Calculated properties

## ordered Cd0.25Hg0.5Zn0.25Te [P-4m2, no. 115], point defect Cd_Zn (q = 0), 32-atom supercell, elemental reference states
LDA results
defect formation energy: 0.06 eV

## RaSnF6 [R-3, no. 148], point defect Li_i (q = 0), simulation box of 24 atoms
rev-vdW-DF2 results
total spin magnetic moment of the cell: 1.002 μB
highest spin moment of any atom: 0.417 μB

## ordered GaP0.5As0.5 [Pca21, no. 29], (1 1 0) surface, 9.6-Å-thick slab
HSE06 results
mean NN distance: 2.363 Å
slab thickness between the outermost nuclei: 9.706 Å
minimum interatomic distance: 2.254 Å

## NbMoN [P4/nmm], (100) surface, 9.2 Å film
PBEsol results
average DOS within approximately ±0.2 eV of the Fermi level: 0.575 states/eV per atom

## Cu2C3S3 [P-1, no. 2], point defect Ir_Cu (site 1 of 3), 1 in every 8 substituted
PBEsol results
average DOS within approximately ±0.4 eV of the Fermi level: 0.223 states/eV per atom

## ordered ZnS0.25Te0.25Se0.5 [Pm, no. 6]
LC-ωPBE results
E_onset (α = 10 μm⁻¹): 7.417 eV
reflectance at 589 nm: 12.20 %
refractive index at 589 nm: 2.074
extinction coefficient at 589 nm: 0.000
refractive index at 193 nm: 2.441
extinction coefficient at 193 nm: 0.000

## RhTeBr [C2/m], sheet, 3 layers
LDA results
electron band mass: 0.31 m_e

## FrSrF3 [Pm-3m, no. 221], point defect Kr_i (q = 0), simulation box of 35 atoms
HSE06 results
calculated largest energy gap near the Fermi level: 7.737 eV
calculated E_gap (HOMO-LUMO): 7.737 eV